When the gas-phase reaction As(NMe2)3 + NH3 → As(NH2)(NMe2)2 + HNMe2 is calculated with transition-state theory on r2SCAN-D4//PBE0-D3(BJ) (remark: not checked against measurements; the barrier from the reactants' complex may be much higher), the log10 k_eff (s⁻¹) per molecule at 100 Pa co-reactant pressure and 200 °C is -11.0, the log10 k_eff (s⁻¹) per molecule at 100 Pa co-reactant pressure and 300 °C is -8.7 and the log10 k_eff (s⁻¹) per molecule at 100 Pa co-reactant pressure and 400 °C is -7.0.
When the gas-phase reaction MoCpEt(CO)3 + SiH4 → MoCpH(CO)3 + SiH3Et is calculated with transition-state theory on r2SCAN-D4//PBE0-D3(BJ) (remark: not checked against measurements; oxidative addition wasn't searched), the log10 k_eff (s⁻¹) per molecule at 100 Pa co-reactant pressure and 200 °C is -26.0, the log10 k_eff (s⁻¹) per molecule at 100 Pa co-reactant pressure and 300 °C is -21.0 and the log10 k_eff (s⁻¹) per molecule at 100 Pa co-reactant pressure and 400 °C is -17.4.
When the gas-phase reaction CoI2 + SiH4 → CoHI + SiH3I is calculated with transition-state theory on r2SCAN-D4//PBE0-D3(BJ) (remark: not checked against measurements; the saddle lies below the separated products; spin-orbit coupling is treated only roughly; oxidative addition wasn't searched), the log10 k_eff (s⁻¹) per molecule at 100 Pa co-reactant pressure and 200 °C is -4.5, the log10 k_eff (s⁻¹) per molecule at 100 Pa co-reactant pressure and 300 °C is -2.4 and the log10 k_eff (s⁻¹) per molecule at 100 Pa co-reactant pressure and 400 °C is -1.4.
We ran transition-state theory on CCSD(T)//PBE0-D3(BJ) on the gas-phase reaction TiI4 + NH3 → TiI3(NH2) + HI (remark: not checked against measurements; the barrier from the reactants' complex may be much higher) and found that its log10 k_eff (s⁻¹) per molecule at 100 Pa co-reactant pressure and 200 °C is -4.0, its log10 k_eff (s⁻¹) per molecule at 100 Pa co-reactant pressure and 300 °C is -2.7 and its log10 k_eff (s⁻¹) per molecule at 100 Pa co-reactant pressure and 400 °C is -1.7.
When the gas-phase reaction MoCpEt(CO)3 + H2 → MoCpH(CO)3 + C2H6 is calculated with transition-state theory on r2SCAN-D4//PBE0-D3(BJ) (remark: not checked against measurements; oxidative addition wasn't searched), the log10 k_eff (s⁻¹) per molecule at 100 Pa co-reactant pressure and 200 °C is -15.1, the log10 k_eff (s⁻¹) per molecule at 100 Pa co-reactant pressure and 300 °C is -11.7 and the log10 k_eff (s⁻¹) per molecule at 100 Pa co-reactant pressure and 400 °C is -9.2.
When the gas-phase reaction Nb(NMe2)5 + HF → NbF(NMe2)4 + HNMe2 is calculated with transition-state theory on r2SCAN-D4//PBE0-D3(BJ) (remark: not checked against measurements; the reactants first form a complex; the barrier from the reactants' complex may be much higher; at the collision or kT/h limit), the log10 k_eff (s⁻¹) per molecule at 100 Pa co-reactant pressure and 300 °C is 6.9 and the log10 k_eff (s⁻¹) per molecule at 100 Pa co-reactant pressure and 400 °C is 6.9.
When the gas-phase reaction AlH3 + HF → AlH2F + H2 is calculated with transition-state theory on PBE0-D3(BJ) (remark: not checked against measurements; the reactants first form a complex; the barrier from the reactants' complex may be much higher; at the collision or kT/h limit), the log10 k_eff (s⁻¹) per molecule at 100 Pa co-reactant pressure and 200 °C is 7.0 and the log10 k_eff (s⁻¹) per molecule at 100 Pa co-reactant pressure and 300 °C is 7.0.
When the gas-phase reaction IrCl3 + NH3 → IrCl2(NH2) + HCl is calculated with transition-state theory on r2SCAN-D4//PBE0-D3(BJ) (remark: not checked against measurements; the products need a change of spin; the barrier from the reactants' complex may be much higher), the log10 k_eff (s⁻¹) per molecule at 100 Pa co-reactant pressure and 200 °C is 2.1, the log10 k_eff (s⁻¹) per molecule at 100 Pa co-reactant pressure and 300 °C is 2.2 and the log10 k_eff (s⁻¹) per molecule at 100 Pa co-reactant pressure and 400 °C is 2.4.
When the gas-phase reaction Ag(dmap) + H2O → Ag(OH) + Hdmap (dmap: 1-dimethylamino-2-propoxo) is calculated with transition-state theory on ωB97M(2)//PBE0-D3(BJ) (remark: not checked against measurements; the saddle lies below the separated products; the reactants first form a complex; the barrier from the reactants' complex may be much higher), the log10 k_eff (s⁻¹) per molecule at 100 Pa co-reactant pressure and 200 °C is 3.5, the log10 k_eff (s⁻¹) per molecule at 100 Pa co-reactant pressure and 300 °C is 4.2 and the log10 k_eff (s⁻¹) per molecule at 100 Pa co-reactant pressure and 400 °C is 4.7.
When the gas-phase reaction HfCp(NMe2)3 + HF → HfCpF(NMe2)2 + HNMe2 is calculated with transition-state theory on PBE0-D3(BJ) (remark: not checked against measurements; the reactants first form a complex; the barrier from the reactants' complex may be much higher; at the collision or kT/h limit), the log10 k_eff (s⁻¹) per molecule at 100 Pa co-reactant pressure and 200 °C is 6.9.
When the gas-phase reaction Ga(NEt2)3 + H2O → Ga(NEt2)2(OH) + HNEt2 is calculated with transition-state theory on ωB97M-V//PBE0-D3(BJ) (remark: not checked against measurements; the saddle lies below the separated products; the reactants first form a complex; the barrier from the reactants' complex may be much higher), the log10 k_eff (s⁻¹) per molecule at 100 Pa co-reactant pressure and 200 °C is 4.3, the log10 k_eff (s⁻¹) per molecule at 100 Pa co-reactant pressure and 300 °C is 3.8 and the log10 k_eff (s⁻¹) per molecule at 100 Pa co-reactant pressure and 400 °C is 3.6.
We ran transition-state theory on PBE0-D3(BJ) on the gas-phase reaction SiMe3(NC4H8) + HF → SiMe2F(NC4H8) + CH4 (NC4H8: pyrrolidino) (remark: not checked against measurements; the barrier from the reactants' complex may be much higher) and found that its log10 k_eff (s⁻¹) per molecule at 100 Pa co-reactant pressure and 200 °C is -11.5, its log10 k_eff (s⁻¹) per molecule at 100 Pa co-reactant pressure and 300 °C is -9.2 and its log10 k_eff (s⁻¹) per molecule at 100 Pa co-reactant pressure and 400 °C is -7.5.
When the gas-phase reaction SiH(NMe2)3 + HF → SiF(NMe2)3 + H2 is calculated with transition-state theory on ωB97M-V//PBE0-D3(BJ) (remark: not checked against measurements; the barrier from the reactants' complex may be much higher), the log10 k_eff (s⁻¹) per molecule at 100 Pa co-reactant pressure and 200 °C is -9.2, the log10 k_eff (s⁻¹) per molecule at 100 Pa co-reactant pressure and 300 °C is -7.1 and the log10 k_eff (s⁻¹) per molecule at 100 Pa co-reactant pressure and 400 °C is -5.6.
We ran transition-state theory on PBE0-D3(BJ) on the gas-phase reaction SiH2(NEt2)2 + HF → SiHF(NEt2)2 + H2 (remark: not checked against measurements; the barrier from the reactants' complex may be much higher) and found that its log10 k_eff (s⁻¹) per molecule at 100 Pa co-reactant pressure and 200 °C is -8.3, its log10 k_eff (s⁻¹) per molecule at 100 Pa co-reactant pressure and 300 °C is -6.5 and its log10 k_eff (s⁻¹) per molecule at 100 Pa co-reactant pressure and 400 °C is -5.3.
When the gas-phase reaction Te(OEt)2 + NH3 → Te(NH2)(OEt) + EtOH is calculated with transition-state theory on PBE0-D3(BJ) (remark: not checked against measurements; the barrier from the reactants' complex may be much higher), the log10 k_eff (s⁻¹) per molecule at 100 Pa co-reactant pressure and 200 °C is -4.9, the log10 k_eff (s⁻¹) per molecule at 100 Pa co-reactant pressure and 300 °C is -3.6 and the log10 k_eff (s⁻¹) per molecule at 100 Pa co-reactant pressure and 400 °C is -2.7.
When the gas-phase reaction Hf(OEt)4 + H2O → Hf(OH)(OEt)3 + EtOH is calculated with transition-state theory on PBE0-D3(BJ) (remark: not checked against measurements; the saddle lies below the separated products; the reactants first form a complex; the barrier from the reactants' complex may be much higher), the log10 k_eff (s⁻¹) per molecule at 100 Pa co-reactant pressure and 200 °C is 2.4, the log10 k_eff (s⁻¹) per molecule at 100 Pa co-reactant pressure and 300 °C is 2.2 and the log10 k_eff (s⁻¹) per molecule at 100 Pa co-reactant pressure and 400 °C is 2.1.